DFT results

| compound | space group | case | functional | remark | result |
|---|---|---|---|---|---|
| Si(CH₃)₃(OC(CH₃)(CHC(CH₃)(O)))/Cu(111) | - | - | optB88-vdW//rev-vdW-DF2 | the same calculation in rev-vdW-DF2 missed its lab check on binding energies | harmonic free energy of adsorption at 10 Pa (200 °C) 0.22 eV; harmonic free energy of adsorption at 10 Pa (300 °C) 0.51 eV; harmonic free energy of adsorption at 10 Pa (400 °C) 0.81 eV |
| amorphous indium-gallium oxide (3:1 In:Ga) | - | Ga atom (bonded to 4 O; to 5 O without the defect; 3.62 Å from the defect) at an O vacancy (charge 0; the missing O was bonded to 4 In; nearest metals In at 1.8 Å, In at 2.2 Å, In at 2.3 Å, In at 2.4 Å and Ga at 3.6 Å) | DFT (r2SCAN) | not checked against measurements; a learned potential made the glass; with the core hole its sign may differ | initial-state Ga 1s binding-energy shift (relative to its element's mean in the defect-free film) 0.38 eV; initial-state Ga 1s binding-energy shift (relative to the same atom without the defect) 0.18 eV |
| fcc Rh(111) with a thin Rh₂O₃ capping layer generated by melt-quench | - | film areal density 45×10¹⁴ cm⁻², averaged over 2 structural models, A = 100 Å² | LAK + Boltzmann transport | the same calculation in r2SCAN missed its lab check; a learned potential made the layer | diffuseness 1 - p of electron scattering (share of drift momentum lost, 0 if specular) 0.877; added resistivity times thickness per surface of a thick film 4.54 μΩ cm nm |
| intermediate in the gas-phase exchange of ligands between B(CH₃)₃ and AlH₃ to give BH(CH₃)₂ and AlH₂(CH₃) | - | singlet state, after bond formation but before bond cleavage | ωB97X-D3(BJ) | - | Al-C distance (bond that the reaction forms) 2.12 Å; Al-C Mayer bond order (bond that the reaction forms) 0.48 |
| NiSi₂ | No. 225 | random distribution of nickel vacancies, 36% of Ni sites, equivalent to 12.1 per 100 total lattice sites | LDA on PBEsol geometries | - | density of states at the Fermi level 0.32 states/(eV atom) |
| amorphous In-Ga-Zn oxide (In:Ga:Zn = 2:2:1) | - | O atom (bonded to 1 In, 1 Ga and 1 Zn at 1.78 to 2.16 Å), defect-free, quenched sample 4 | DFT (r2SCAN) | such values missed their lab check; a learned potential made the glass | quadrupole coupling C_Q of ¹⁷O -3.42 MHz; field-gradient asymmetry η 0.81 |
| scission of surface-bound Al(CH₂CHCH₂)Cl₂ into surface-bound AlCl₂ and CH₂CHCH₂ on the Al/Ni termination of NiAl(110) | - | - | r2SCAN+rVV10//rev-vdW-DF2 | this method puts whole depositions too far uphill | reaction energy (each species adsorbed separately) 0.04 eV |
| the reaction SiH3SiHSiH3* → SiH3SiH* + SiH3* on Si-terminated TaSi2(10-12) | - | - | harmonic transition-state theory on r2SCAN+rVV10//rev-vdW-DF2 | the same calculation in rev-vdW-DF2 missed its lab check on barriers; the saddle has no imaginary mode on a rigid slab; the saddle is mainly another motion than the bond's breaking; further bonds break past the saddle | log10 of the backward rate constant in s⁻¹ (300 °C, per site at unit coverages) 2.8 |
| ZnInGaO4 | R3m | vacancy on Ga's site, ordered model, charge -3, no free-carrier scattering, 1e20 defects/cm³ | PBEsol (partly with r2SCAN force constants) + T-matrix and Boltzmann transport | the same calculation in r2SCAN missed its lab check on dopants that give free carriers; the defect's scattering is probably a little low; the real, disordered material conducts heat much less well; a lower structure may have been missed; this charge state may not be the stable one | mean phonon-defect scattering rate (0.5 THz) 0.13 ns⁻¹; mean phonon-defect scattering rate (1 THz) 2.1 ns⁻¹; mean phonon-defect scattering rate (1.5 THz) 13 ns⁻¹; mean phonon-defect scattering rate (2 THz) 100 ns⁻¹; mean phonon-defect scattering rate (3 THz) 70 ns⁻¹; mean phonon-defect scattering rate (4 THz) 97 ns⁻¹ |
| gas-phase electron-impact dissociative ionization e + AsClBr₂ → AsClBr⁺ + Br + 2e | - | - | PBE0-D3(BJ)//ωB97X-D3(BJ) | not checked against measurements | thermochemical threshold energy at 0 K 11.12 eV |
| oxygen vacancy (V_O) in amorphous indium gallium zinc oxide with In:Ga:Zn = 4:2:3 | - | average of all samples | HSE06 (relaxed in HSE06) + transition-state theory with r2SCAN prefactors | a learned potential made the glass; not checked against measurements | log10 of the defect's diffusivity in cm²/s (charge +2, at 100 °C) -19.9; log10 of the defect's diffusivity in cm²/s (charge +2, at 200 °C) -15.8; log10 of the defect's diffusivity in cm²/s (charge +2, at 300 °C) -13.2; log10 of the defect's diffusivity in cm²/s (charge +2, at 400 °C) -11.4 |
| SrPtSb | No. 187 | r2SCAN-relaxed structure | LAK | without dispersion, so weakly bound layers or chains may lie too far apart | ballistic conductance per area (across the (0001) plane) 0.262 ×10¹⁵ S/m²; ballistic conductance per area (across the (10-10) plane) 0.495 ×10¹⁵ S/m²; ballistic conductance per area (across the (11-20) plane) 0.517 ×10¹⁵ S/m²; ballistic conductance per area (across the (10-11) plane) 0.448 ×10¹⁵ S/m² |